GFN1-xTB (tight binding) gives tetragonal HfSi₅N₈ (I4̄, #82) a lowest zone-centre optic mode frequency (negative when imaginary) of 101.9 1/cm.